InGa2BP3Sb (Amm2) by PET-OMat-S (machine-learned potential) -> cell volume per atom 21.6 Å3/atom